Formula & Space group & Method & Remark & Conduction-band effective mass [m₀] \\
\hline
Sr2La2NaLiS2Se4 & Amm2 & MS0 & - & 0.59 \\
SrAg$_{2}$Te$_{2}$ & P$\bar{3}$m1, no. 164 & MS2 & - & 0.12 \\
CsRbThPbS$_{4}$ & P2/m, no. 10 & MS0 & - & 0.81 \\
ZnCd$_{5}$S$_{4}$Se$_{2}$ & Cm, no. 8 & AM05 & - & 0.11 \\
AgBO2 & C2/c & HSE06 & - & 0.71 \\
CsRb$_{3}$Au$_{2}$HCl & Pm, no. 6 & PBEsol & - & 0.69 \\
ordered SrZn$_{1.5}$Cd$_{0.5}$O$_{3}$ & C2, no. 5 & r2SCAN+D3(BJ) & - & 0.28 \\
SrNiSeO6 & P312 & HISS+SOC & - & 2.43 \\
GaRhF$_{6}$ & R$\bar{3}$, no. 148 & r2SCAN & - & 2.66 \\
Li$_{2}$HgPbO$_{4}$ & I$\bar{4}$2m, no. 121 & TASK & - & 0.30 \\
Rb$_{4}$HCl$_{2}$Br & P2/m, no. 10 & r2SCAN & doubtful & 1.46 \\
Sr$_{4}$PbTeSe$_{4}$ & I4/m, no. 87 & r2SCAN & doubtful & 0.18 \\
ordered ZnS$_{0.25}$Se$_{0.5}$Te$_{0.25}$ & Amm2, no. 38 & LDA & - & 0.10 \\
Ba$_{3}$TaN$_{3}$ & Cmcm, no. 63 & LDA & - & 0.36 \\
AgGaSTe & Cc, no. 9 & PBEsol & - & 0.08 \\
Cs$_{2}$AcLaSe$_{4}$ & P2/m, no. 10 & PBEsol & doubtful & 0.53 \\